DFT results

Within r2SCAN+U, SrCuCo2F8 [#65] is found to have an electron effective mass along [100] of 6.6 m0.
Within r2SCAN+rVV10, LiSrGdSe3 [#12] is found to have a conduction-band effective mass along b of 0.28 m0, an electron effective mass along c of 0.40 m0 and an effective electron mass along a* of 1.1 m0.
Within r2SCAN+rVV10, Cs2ZrP2 [#72] is found to have an electron effective mass along c of 0.29 m0, an electron effective mass along [100] of 1.4 m0 and a conduction-band effective mass along b of 1.5 m0.
Within r2SCAN meta-GGA, Pb3(PO4)2 [#15] is found to have a m_n* at 3° to the bc-plane normal of 0.59 m0, a conduction-band effective mass along b of 0.62 m0 and an effective mass of electrons at an angle of 3° to the crystallographic c axis of 1.2 m0.
Within r2SCAN+U, Na3Sc3CrO8 [#166] is found to have a m_e* in the ab plane of 13 m0 and an electron effective mass along c of 34 m0.
Within r2SCAN meta-GGA, TlAgHfS3 [#11] is found to have a conduction-band effective mass along b of 0.57 m0, a m_n* at 4° to the bc-plane normal of 1.2 m0 and an effective mass of electrons at an angle of 4° to the crystallographic c axis of 4.2 m0.
Within r2SCAN+rVV10, BeHBr [Cmc21] is found to have an electron effective mass along [100] of 0.29 m0, a conduction-band effective mass along b of 2.0 m0 and an electron effective mass along c of 2.1 m0.
Within r2SCAN+rVV10, Ca3SnCl8 [#166] is found to have a m_e* in the ab plane of 1.1 m0 and an electron effective mass along c of 32 m0.
Ba2SrWO6 [#12] was studied in r2SCAN meta-GGA, where its conduction-band effective mass along b equals 0.66 m0, its effective mass of electrons at an angle of 11° to the crystallographic c axis equals 0.76 m0 and its m_n* at 11° to the bc-plane normal equals 1.9 m0.
Ag6TeS2 [#15] was studied in r2SCAN meta-GGA, where its electron effective mass m_e* at 2° to [10−1] equals 0.15 m0, its conduction-band effective mass along b equals 0.20 m0 and its electron effective mass along a direction 22° from the reciprocal axis c* equals 0.22 m0.
KCo2ScF8 [#12] was studied in r2SCAN+U, where its conduction-band effective mass along b equals 14 m0.
Within r2SCAN+U, Ra2GdMoO6 [#139] is found to have a m_e* in the ab plane of 1.1 m0 and an electron effective mass along c of 0.53 m0.
CrW3O12 [#1] was studied in r2SCAN meta-GGA, where its electron effective mass m_e* at 17° to [011] equals 3.2 m0, its m_n* at 12° to the bc-plane normal equals 5.8 m0 and its electron effective mass m_e* at 7° to [01−1] equals 9.0 m0.
Within r2SCAN+rVV10, C22H28Cl6O2Sn2 [P-1] is found to have a m_n* at 14° to the bc-plane normal of 1.5 m0, an effective electron mass along a direction 17° from [010] of 2.3 m0 and an effective mass of electrons at an angle of 8° to the crystallographic c axis of 12 m0.
Na2LiRhH4 [#63] was studied in r2SCAN meta-GGA, where its electron effective mass along [100] equals 0.15 m0, its conduction-band effective mass along b equals 0.86 m0 and its electron effective mass along c equals 1.2 m0.
Na2Ti6O13 [#12] was studied in r2SCAN meta-GGA, where its m_e* at 2° from a equals 5.2 m0 and its conduction-band effective mass along b equals 8.7 m0.
C15H22AlNO [#2] was studied in r2SCAN+rVV10, where its electron effective mass along a direction 7° from the reciprocal axis c* equals 1.5 m0, its m_n* at 4° to the bc-plane normal equals 2.1 m0 and its effective electron mass along a direction 2° from [010] equals 16 m0.
Rb2ZrCl2F4 [C2/m] was studied in r2SCAN meta-GGA, where its electron effective mass m_e* at 9° to [10−1] equals 7.2 m0, its electron effective mass along a direction 31° from the reciprocal axis c* equals 16 m0 and its conduction-band effective mass along b equals 23 m0.
Nd6Si4S17 [#2] was studied in r2SCAN meta-GGA, where its electron effective mass along a direction 14° from the reciprocal axis c* equals 3.1 m0, its electron effective mass m_e* at 23° to [1−10] equals 4.4 m0 and its electron effective mass m_e* at 17° to [110] equals 7.8 m0.
Within r2SCAN+rVV10, KLiZrTe3 [#11] is found to have a conduction-band effective mass along b of 0.29 m0 and an electron effective mass along [100] of 1.7 m0.
Sn2OBr2 [#12] was studied in r2SCAN+rVV10, where its conduction-band effective mass along b equals 0.16 m0, its m_e* at 3° from a equals 1.2 m0 and its electron effective mass along a direction 3° from the reciprocal axis c* equals 6.3 m0.
GeSb2Te4 [#160] was studied in r2SCAN+rVV10, where its m_e* in the ab plane equals 0.16 m0 and its electron effective mass along c equals 1.1 m0.
PoCl3F [C2/m] was studied in r2SCAN+rVV10, where its conduction-band effective mass along b equals 0.55 m0, its m_e* at 17° from a equals 1.9 m0 and its electron effective mass along a direction 17° from the reciprocal axis c* equals 6.0 m0.
Within r2SCAN+rVV10, KNBr [#12] is found to have an effective mass of electrons at an angle of 17° to the crystallographic c axis of 2.4 m0, a m_n* at 17° to the bc-plane normal of 7.1 m0 and a conduction-band effective mass along b of 10 m0.